{"compound": "Pt(MeCp)Me3 adsorbed on hydroxylated wurtzite ZnO(0001), with 5.6 bridging OH per nm²", "system": "adsorbed as the whole molecule, 0.92 per square nanometre", "method": "r2SCAN+rVV10", "remark": "partly dissociated, with a bond stretched by over 18%; the slab has an unscreened polarization field; a bond of the surface opens", "sum of the net atomic Bader charges over the adsorbate [e]": -0.07, "change in vacuum level on adsorption [eV]": 1.29}
{"compound": "(1,3-cyclohexadiene)(methylcyclopentadienyl)iridium adsorbed on bare Cu(111)", "system": "adsorbed as the whole molecule, 0.67 per square nanometre", "method": "r2SCAN+rVV10", "remark": "partly dissociated, with a bond stretched by over 18%", "sum of the net atomic Bader charges over the adsorbate [e]": -0.19, "adsorbate-induced work function change [eV]": -1.14}
{"compound": "MoF6 adsorbed on Si0.5Ge0.5(100) with OH on the Si and H on the Ge of each dimer, on alternate sides of the row", "system": "adsorbed as the whole molecule, 0.82 per square nanometre", "method": "r2SCAN+rVV10", "remark": "the gap nearly closes, so it's sensitive to the cell and method; one random arrangement of the alloy; at best metastable, as a reacted form is lower in r2SCAN+rVV10", "sum of the net atomic Bader charges over the adsorbate [e]": -0.77, "change in vacuum level on adsorption [eV]": 1.58, "absolute net spin population of the adsorbate from Hirshfeld analysis [Bohr magnetons]": 0.79}
{"compound": "Rh(cyclo[CH2CH2CHCHCH2CHCHCH]) adsorbed at the (100) face of Rh", "method": "rev-vdW-DF2", "Bader net charge Q_ads [e]": 0.01, "ΔΦ_ads at an area of 1.16 nm² per adsorbate [eV]": -1.08, "highest-frequency harmonic mode of the adsorbate [1/cm]": 3014}
{"compound": "Al(CH3)2Cl adsorbed on the Al/Sc-terminated (111) surface of Al3Sc precovered with 2.5 Me-amd per nm²", "system": "2.03 nm² cell, Me-amd: N,N'-dimethylacetamidinate", "method": "rev-vdW-DF2", "Bader net charge Q_ads [e]": -0.47, "change in work function due to adsorption [eV]": 0.51, "highest-frequency harmonic mode of the adsorbate [1/cm]": 3011}
{"compound": "adsorbed SiH3SiHSiH3 on Si-terminated CoSi2(111) carrying 5.4 pre-adsorbed Co per nm²", "system": "simulation cell of 1.12 nm² in the surface plane", "method": "rev-vdW-DF2", "remark": "an adsorbed state may be short-lived", "Bader net charge Q_ads [e]": 0.27, "change in work function due to adsorption [eV]": -0.33, "highest-frequency harmonic mode of the adsorbate [1/cm]": 2171}
{"compound": "CH3C(CH2)O on W(110)", "method": "rev-vdW-DF2", "Bader net charge Q_ads [e]": -1.10, "ΔΦ_ads at an area of 1.14 nm² per adsorbate [eV]": -0.49, "highest-frequency harmonic mode of the adsorbate [1/cm]": 3026}
{"compound": "H adatom on Si-terminated PtSi(011) (b < a < c setting) with 5.1 H nm⁻² preadsorbed", "system": "simulation cell of 1.58 nm² in the surface plane", "method": "rev-vdW-DF2", "Bader net charge Q_ads [e]": -0.07, "change in work function due to adsorption [eV]": 0.00, "highest-frequency harmonic mode of the adsorbate [1/cm]": 1956}